Simulation summary

Crystal  Symmetry  Method  Computed Eg [eV]
BaPa2S6  P-31m  r²SCAN+rVV10  2.0
MgTaF6  P-1, #2  hybrid DFT (HSE06)  2.3